DFT results

Task: estimate the r2SCAN+rVV10 result for SnPt₂O₆ (No. 12) (at 600 kelvin).
Answer: frequency below which heat is carried (50%) 105 cm-1 and frequency below which heat is carried (90%) 218 cm-1

Q: What does r2SCAN + spin-orbit coupling give for p-type carriers in Ba₅TeSe₄ (No. 71)?
A: The highest power factor over relaxation time (300 K) is 8.2 ×10¹⁰ W/(m K² s), the highest power factor over relaxation time (600 K) is 22 ×10¹⁰ W/(m K² s) and the highest power factor over relaxation time (900 K) is 31 ×10¹⁰ W/(m K² s).

Q: What does PBEsol + spin-orbit coupling give for pyrite-type AuSb₂?
A: The plasma energy is 4.7 eV, the root mean square Fermi speed is 0.73 ×10⁶ m/s, the states of both spins at Fermi level is 0.39 per eV per atom, the electron phonon coupling lambda is 0.45, the transport electron phonon coupling is 0.46 and the phonon energy below which half of the transport coupling lies is 6.6 meV.

Task: estimate the r2SCAN+U result for NiMg₁₄CaO₁₆ (No. 47).
Answer: isochoric specific heat at 298 K 0.863 J/(g K)

Task: estimate the r2SCAN result for PrSi (No. 62).
Answer: superconducting temperature at other mu star without 4f moments (0.10) 0.69 K and superconducting temperature at other mu star without 4f moments (0.16) 0.00 K

Q: What does r2SCAN+rVV10 give for SiSe (No. 36) (at 300 kelvin)?
A: The lattice thermal conductivity is 11 W/(m K), the isotopically pure lattice thermal conductivity is 11 W/(m K), the lattice thermal conductivity in 100 nm grains is 7.2 W/(m K), the lattice thermal diffusivity is 7.3 mm²/s, the isochoric heat capacity is 1.47 MJ/(m³ K) and the heat capacity weighted anharmonic linewidth percent of frequency is 1.4.

Task: estimate the r2SCAN result for Lu₂CuS₂O₁₄Te₂ (No. 2).
Answer: rms displacement along one axis at 0 K (Lu) 0.033 Å, rms displacement along one axis at 0 K (Cu) 0.043 Å, rms displacement along one axis at 0 K (Te) 0.035 Å, rms displacement along one axis at 0 K (S) 0.042 Å and rms displacement along one axis at 0 K (O) 0.062 Å

Q: What does r2SCAN give for B2 NiMn?
A: The mean on site force constant (Mn) is 160 N/m and the mean on site force constant (Ni) is 144 N/m.

Task: estimate the r2SCAN+U and HSE06 result for FeInAs₂O₈ (No. 119).
Answer: electronic permittivity 4.10, ionic permittivity 12.8, refractive index 2.03, birefringence 0.167, reflectance below the gap 0.115 and electronic polarisability 16.7 Å³ per formula unit

Q: What does r2SCAN + spin-orbit coupling give for electron carriers in Sr₂GeF₈ (No. 12)?
A: The Seebeck coefficient at 600 K (doping 1e+18 per cm³) is -536 μV/K, the Seebeck coefficient at 600 K (doping 1e+19 per cm³) is -339 μV/K, the Seebeck coefficient at 600 K (doping 1e+20 per cm³) is -157 μV/K and the Seebeck coefficient at 600 K (doping 1e+21 per cm³) is -44 μV/K.

Q: What does r2SCAN+rVV10 and HSE06 give for MnP₂S₆ (No. 5)?
A: The strongest infrared line is 570 cm-1, the strongest infrared line's intensity is 662 km/mol, the total infrared intensity is 3002 km/mol and the highest polar longitudinal frequency is 593 cm-1.

Q: What does r2SCAN give for YP₅ (No. 11) (at 600 kelvin)?
A: The lattice thermal conductivity is 4.4 W/(m K), the isotopically pure lattice thermal conductivity is 4.4 W/(m K), the lattice thermal conductivity in 100 nm grains is 3.2 W/(m K), the lattice thermal diffusivity is 2.3 mm²/s, the isochoric heat capacity is 1.94 MJ/(m³ K) and the heat capacity weighted anharmonic linewidth percent of frequency is 2.0.